Simulation summary

Task: estimate the rev-vdW-DF2 result for CH3OH(a) → CH2OH(a) + H(a) on Ru(0001) precovered with 1.3 2,4-dimethylpentadienyl/nm² (1.59 nm² cell, dmpd: 2,4-dimethylpentadienyl) (remark: this method missed its lab check on clean surfaces' barriers; the clean surface's cell may differ in width).
Answer: energy of the transition state less that on the clean surface, both relative to the gas 0.14 eV

Task: estimate the RPBE//rev-vdW-DF2 result for the reaction MoO2(acac)2* → MoO(acac)2* + O* on Mo(110) precovered with 4.6 O per nm² (1.75 nm² cell, acac: acetylacetonate) (remark: the barrier may be too high, as the path starts above the reactants' lowest state; the saddle has no imaginary mode on a rigid slab; it binds differently on the clean surface).
Answer: energy of the transition state less that on the clean surface, both relative to the gas 0.89 eV

Task: estimate the optB88-vdW//rev-vdW-DF2 result for the reaction Rh(hfac)(CO)2* → Rh(CO)2* + hfac* on Rh(111) precovered with 11.4 Al per nm² (1.57 nm² cell, hfac: hexafluoroacetylacetonate) (remark: the same calculation in rev-vdW-DF2 missed its lab check on clean surfaces' barriers; the layer has a lower arrangement that the search missed; the surface itself rearranges; the search may have missed a lower arrangement of the layer; it binds differently on the clean surface).
Answer: energy of the transition state less that on the clean surface, both relative to the gas -2.52 eV